Simulation summary

TiCl4(ads) on TiN(100) with N/Ti termination was studied in rev-vdW-DF2 (remark: this method missed its lab check on binding energies), where its ΔG_ads (harmonic approximation, 200 °C, 10 Pa) equals -2.41 eV, its ΔG_ads (harmonic approximation, 300 °C, 10 Pa) equals -2.13 eV and its ΔG_ads (harmonic approximation, 400 °C, 10 Pa) equals -1.84 eV.
Within rev-vdW-DF2, Co(iPr-amd)2 adsorbed on Al/Co-terminated CoAl(110) (iPr-amd: N,N'-diisopropylacetamidinate) (remark: this method missed its lab check on binding energies; the program warned about an electronic state) is found to have a ΔG_ads (harmonic approximation, 200 °C, 10 Pa) of -1.10 eV, a ΔG_ads (harmonic approximation, 300 °C, 10 Pa) of -0.74 eV and a ΔG_ads (harmonic approximation, 400 °C, 10 Pa) of -0.39 eV.
Within rev-vdW-DF2, SiFI3 adsorbed on Co/Si-terminated CoSi(100) (remark: this method missed its lab check on binding energies) is found to have a ΔG_ads (harmonic approximation, 200 °C, 10 Pa) of -1.49 eV, a ΔG_ads (harmonic approximation, 300 °C, 10 Pa) of -1.22 eV and a ΔG_ads (harmonic approximation, 400 °C, 10 Pa) of -0.96 eV.
AlClF2 adsorbed on Al/Ni-terminated NiAl(110) was studied in optB88-vdW//rev-vdW-DF2 (remark: the same calculation in rev-vdW-DF2 missed its lab check on binding energies), where its ΔG_ads (harmonic approximation, 200 °C, 10 Pa) equals -0.64 eV, its ΔG_ads (harmonic approximation, 300 °C, 10 Pa) equals -0.38 eV and its ΔG_ads (harmonic approximation, 400 °C, 10 Pa) equals -0.12 eV.
Within r²SCAN+rVV10//rev-vdW-DF2, the Mo2N(001) slab (β phase, Mo/N termination) with CH4 adsorbed (remark: the same calculation in rev-vdW-DF2 missed its lab check on binding energies) is found to have a ΔG_ads (harmonic approximation, 200 °C, 10 Pa) of 0.59 eV, a ΔG_ads (harmonic approximation, 300 °C, 10 Pa) of 0.77 eV and a ΔG_ads (harmonic approximation, 400 °C, 10 Pa) of 0.94 eV.
CH2NH(ads) on HfSi(210) (Si-term., b < c < a) was studied in RPBE//rev-vdW-DF2 (remark: the same calculation in rev-vdW-DF2 missed its lab check on binding energies), where its ΔG_ads (harmonic approximation, 200 °C, 10 Pa) equals 0.31 eV, its ΔG_ads (harmonic approximation, 300 °C, 10 Pa) equals 0.58 eV and its ΔG_ads (harmonic approximation, 400 °C, 10 Pa) equals 0.85 eV.
Within RPBE//rev-vdW-DF2, the SiI4 adsorbate on a Mo/Si-terminated (110) slab of tetragonal MoSi2 (remark: the same calculation in rev-vdW-DF2 missed its lab check on binding energies) is found to have a ΔG_ads (harmonic approximation, 200 °C, 10 Pa) of -0.15 eV, a ΔG_ads (harmonic approximation, 300 °C, 10 Pa) of 0.12 eV and a ΔG_ads (harmonic approximation, 400 °C, 10 Pa) of 0.38 eV.
the N2/Ru(10-11) adsorption system was studied in r²SCAN+rVV10//rev-vdW-DF2 (remark: the same calculation in rev-vdW-DF2 missed its lab check on binding energies), where its ΔG_ads (harmonic approximation, 200 °C, 10 Pa) equals 0.13 eV, its ΔG_ads (harmonic approximation, 300 °C, 10 Pa) equals 0.38 eV and its ΔG_ads (harmonic approximation, 400 °C, 10 Pa) equals 0.62 eV.
atomic I adsorbed on Rh(111) was studied in RPBE//rev-vdW-DF2 (remark: the same calculation in rev-vdW-DF2 missed its lab check on binding energies), where its ΔG_ads (harmonic approximation, 200 °C, 10 Pa) equals -1.63 eV, its ΔG_ads (harmonic approximation, 300 °C, 10 Pa) equals -1.42 eV and its ΔG_ads (harmonic approximation, 400 °C, 10 Pa) equals -1.21 eV.
Within rev-vdW-DF2, CH3Br adsorbed on Al/Sc-terminated Al3Sc(111) (remark: this method missed its lab check on binding energies) is found to have a ΔG_ads (harmonic approximation, 200 °C, 10 Pa) of 0.42 eV, a ΔG_ads (harmonic approximation, 300 °C, 10 Pa) of 0.64 eV and a ΔG_ads (harmonic approximation, 400 °C, 10 Pa) of 0.85 eV.
C2H4 adsorbed on Si-terminated CoSi2(111) was studied in r²SCAN+rVV10//rev-vdW-DF2 (remark: the same calculation in rev-vdW-DF2 missed its lab check on binding energies), where its ΔG_ads (harmonic approximation, 200 °C, 10 Pa) equals 0.17 eV, its ΔG_ads (harmonic approximation, 300 °C, 10 Pa) equals 0.42 eV and its ΔG_ads (harmonic approximation, 400 °C, 10 Pa) equals 0.67 eV.
Si-terminated PtSi(011) with adsorbed cyclo[C(CH3)(SiH3)CHCHCHCH] (axes b < a < c) was studied in r²SCAN+rVV10//rev-vdW-DF2 (remark: the same calculation in rev-vdW-DF2 missed its lab check on binding energies), where its ΔG_ads (harmonic approximation, 200 °C, 10 Pa) equals -0.75 eV, its ΔG_ads (harmonic approximation, 300 °C, 10 Pa) equals -0.46 eV and its ΔG_ads (harmonic approximation, 400 °C, 10 Pa) equals -0.16 eV.
SiF3N(CH3)2(ads) on NiSi(111) with Ni/Si termination was studied in r²SCAN+rVV10//rev-vdW-DF2 (remark: the same calculation in rev-vdW-DF2 missed its lab check on binding energies), where its ΔG_ads (harmonic approximation, 200 °C, 10 Pa) equals 0.53 eV, its ΔG_ads (harmonic approximation, 300 °C, 10 Pa) equals 0.81 eV and its ΔG_ads (harmonic approximation, 400 °C, 10 Pa) equals 1.09 eV.
AlH3 adsorbed on Al-terminated Al3Ti(110) was studied in optB88-vdW//rev-vdW-DF2 (remark: the same calculation in rev-vdW-DF2 missed its lab check on binding energies), where its ΔG_ads (harmonic approximation, 200 °C, 10 Pa) equals -0.63 eV, its ΔG_ads (harmonic approximation, 300 °C, 10 Pa) equals -0.38 eV and its ΔG_ads (harmonic approximation, 400 °C, 10 Pa) equals -0.14 eV.
Within r²SCAN+rVV10//rev-vdW-DF2, SiI3CH2CHCH2 adsorbed on Si-terminated IrSi(011) (axes b < a < c) (remark: the same calculation in rev-vdW-DF2 missed its lab check on binding energies) is found to have a ΔG_ads (harmonic approximation, 200 °C, 10 Pa) of -0.35 eV, a ΔG_ads (harmonic approximation, 300 °C, 10 Pa) of -0.02 eV and a ΔG_ads (harmonic approximation, 400 °C, 10 Pa) of 0.31 eV.
Within optB88-vdW//rev-vdW-DF2, the BH3/W(110) adsorption system (remark: the same calculation in rev-vdW-DF2 missed its lab check on binding energies) is found to have a ΔG_ads (harmonic approximation, 200 °C, 10 Pa) of -1.75 eV, a ΔG_ads (harmonic approximation, 300 °C, 10 Pa) of -1.49 eV and a ΔG_ads (harmonic approximation, 400 °C, 10 Pa) of -1.24 eV.
Within RPBE//rev-vdW-DF2, CH2CCCCH2 adsorbed on Ru/Si-terminated CsCl-type RuSi(110) (remark: the same calculation in rev-vdW-DF2 missed its lab check on binding energies) is found to have a ΔG_ads (harmonic approximation, 200 °C, 10 Pa) of 0.59 eV, a ΔG_ads (harmonic approximation, 300 °C, 10 Pa) of 0.90 eV and a ΔG_ads (harmonic approximation, 400 °C, 10 Pa) of 1.20 eV.
the N2H4/Ni(111) adsorption system was studied in r²SCAN+rVV10//rev-vdW-DF2 (remark: the same calculation in rev-vdW-DF2 missed its lab check on binding energies), where its ΔG_ads (harmonic approximation, 200 °C, 10 Pa) equals -0.18 eV, its ΔG_ads (harmonic approximation, 300 °C, 10 Pa) equals 0.08 eV and its ΔG_ads (harmonic approximation, 400 °C, 10 Pa) equals 0.33 eV.
Within rev-vdW-DF2, CH3CHCH2(ads) on HfN(100) with Hf/N termination (remark: this method missed its lab check on binding energies; the program warned about an electronic state) is found to have a ΔG_ads (harmonic approximation, 200 °C, 10 Pa) of 0.30 eV, a ΔG_ads (harmonic approximation, 300 °C, 10 Pa) of 0.57 eV and a ΔG_ads (harmonic approximation, 400 °C, 10 Pa) of 0.83 eV.
MoO2Cl2 on Si-terminated Mo5Si3(110) was studied in r²SCAN+rVV10//rev-vdW-DF2 (remark: the same calculation in rev-vdW-DF2 missed its lab check on binding energies), where its ΔG_ads (harmonic approximation, 200 °C, 10 Pa) equals -1.51 eV, its ΔG_ads (harmonic approximation, 300 °C, 10 Pa) equals -1.21 eV and its ΔG_ads (harmonic approximation, 400 °C, 10 Pa) equals -0.91 eV.
NH3 adsorbed on Si-terminated TiSi2(111) (Strukturbericht C54) was studied in optB88-vdW//rev-vdW-DF2 (remark: the same calculation in rev-vdW-DF2 missed its lab check on binding energies), where its ΔG_ads (harmonic approximation, 200 °C, 10 Pa) equals 0.50 eV, its ΔG_ads (harmonic approximation, 300 °C, 10 Pa) equals 0.73 eV and its ΔG_ads (harmonic approximation, 400 °C, 10 Pa) equals 0.95 eV.
Within r²SCAN+rVV10//rev-vdW-DF2, Al(C2H5)2I adsorbed on Al-terminated γ-TiAl(110) (remark: the same calculation in rev-vdW-DF2 missed its lab check on binding energies; some starts fell apart, so it may be short-lived; the slab's lower magnetic state isn't used) is found to have a ΔG_ads (harmonic approximation, 200 °C, 10 Pa) of -0.20 eV, a ΔG_ads (harmonic approximation, 300 °C, 10 Pa) of 0.09 eV and a ΔG_ads (harmonic approximation, 400 °C, 10 Pa) of 0.38 eV.
Within rev-vdW-DF2, cyclo[C(CH2CH3)(SiI3)CHCHCHCH] adsorbed on Si-terminated NiSi2(111) (remark: this method missed its lab check on binding energies) is found to have a ΔG_ads (harmonic approximation, 200 °C, 10 Pa) of 0.50 eV, a ΔG_ads (harmonic approximation, 300 °C, 10 Pa) of 0.83 eV and a ΔG_ads (harmonic approximation, 400 °C, 10 Pa) of 1.15 eV.
H2O(ads) on Al-terminated CuAl2(001), θ phase was studied in rev-vdW-DF2 (remark: this method missed its lab check on binding energies), where its ΔG_ads (harmonic approximation, 200 °C, 10 Pa) equals 0.52 eV, its ΔG_ads (harmonic approximation, 300 °C, 10 Pa) equals 0.74 eV and its ΔG_ads (harmonic approximation, 400 °C, 10 Pa) equals 0.96 eV.